{"formula": "triclinic CuAgSiSe₃", "sg": "P1, No. 1", "xc": "hybrid DFT (HSE06)", "calculated energy band gap [eV]": 0.56}